First-principles data

BaCaZnBi2 in Cmc21, orthorhombic, Sn_Bi defect (8-fold site), 1 in 12 by SevenNet-l3i5 (machine-learned potential) -> substitutional energy 0.42 eV
NaInTiF6 in P312, trigonal, Cl_F defect, 1 in 18 by r2SCAN+rVV10 -> substitutional energy 2.11 eV
AuInTe2 in P21, Se substituting for Te (4-fold site), 1 in 16 by PET-OMat-S (machine-learned potential) (remark: doubtful: it relaxed to a cell whose proportions differ from the given one's by over 8%) -> substitutional energy -0.15 eV
Cr3Si-type V3Pt, Ru_V defect, 1 in 24 by HSE06 hybrid DFT -> substitutional energy 0.09 eV
Y2TeS in R3m, rhombohedral, Se_Te defect, 1 in 13 by OFR2 (remark: doubtful: it includes the strain energy of another functional's geometry) -> substitutional energy -0.66 eV
Nb2VW in P4/mmm, tetragonal, Zr_V defect, 1 in 8 by HSE06 hybrid DFT (remark: not the ground state; doubtful) -> substitutional energy 0.52 eV
Ti4Ni7Ge6 in Im-3m, cubic, Mn_Ni defect (6-fold site), 1 in 14 by DFT-LDA (remark: doubtful: it includes the strain energy of another functional's geometry) -> substitutional energy -0.16 eV
Ag2MnI4 in P-42m, tetragonal, Ga_Mn defect, 1 in 4 by rVV10 -> substitutional energy 0.37 eV
Rb2NbF6 in P-3m1, Cl substituting for F, 1 in 18 by DFT (PBEsol) -> substitutional energy 2.11 eV
La2SeS in P4/mmm, Cl substituting for S, 1 in 8 by DFT (PBEsol) -> substitutional energy 0.88 eV
B20 PdAl, Ir_Al defect, 1 in 16 by r2SCAN meta-GGA -> substitutional energy 2.81 eV
RuAg2Zn5 in C2/m, Cu substituting for Zn (next to 4 Ru and 8 Zn), 1 in 20 by HSE06 hybrid DFT -> substitutional energy -0.14 eV
Y3PtIn5 in P31m, trigonal, Zn_In defect (9-fold site), 1 in 15 by DFT (PBEsol) -> substitutional energy 0.11 eV
stannite Cu2ZnGeS4, boron-for-zinc substitution, 1/4 substitution by DFT (PBEsol) -> substitutional energy 1.79 eV
HfMo3Se2Te6 in P3m1, trigonal, Bi_Te defect (site 5 of 6), 1 in 24 by r2SCAN+rVV10 -> substitutional energy 1.57 eV
SnGe12Si3 in P3m1, trigonal, Sb_Si defect (site 2 of 3), 1 in 9 by DFT-LDA (remark: doubtful: it includes the strain energy of another functional's geometry) -> substitutional energy 0.71 eV
Ba2AgO6I in R-3, rhombohedral, Br_I defect, 1 in 4 by r2SCAN meta-GGA (remark: doubtful) -> substitutional energy 4.19 eV
laitakarite (Bi4Se3) in R-3m, rhombohedral, Au_Bi defect (3-fold site), 1 in 16 by r2SCAN meta-GGA (remark: doubtful: it includes the strain energy of another functional's geometry) -> substitutional energy 0.91 eV
Ga2Al5P7 in R3m, rhombohedral, Si_P defect (site 5 of 7), 1 in 21 by HSE06 hybrid DFT (remark: doubtful: it includes the strain energy of another functional's geometry) -> substitutional energy 3.15 eV
Nb4Pt5Sn5 in P1, triclinic, Al_Pt defect (7-fold site), 1 in 10 by PET-OMat-S+D3(BJ) (machine-learned potential) -> substitutional energy 2.90 eV
stannite-type Cu2ZnSnSe4, Pd_Sn defect, 1 in 4 by r2SCAN+D3(BJ)-ATM (remark: doubtful: it includes the strain energy of another functional's geometry) -> substitutional energy 1.43 eV
Y6Co2Zn in Immm, orthorhombic, Fe_Co defect (9-fold site), 1 in 8 by HSE06 hybrid DFT (remark: doubtful: the cells may be in different spin or electronic states, so their differences needn't come from the stated change) -> substitutional energy -2.91 eV
CaWO4 in C2/c, monoclinic, Ba_Ca defect, 1 in 4 by HSE06 hybrid DFT -> substitutional energy 0.48 eV
SiGe in P-4m2, tetragonal, C_Ge defect (next to 2 Ge and 2 Si), 1 in 32 by HSE06 hybrid DFT -> substitutional energy 1.84 eV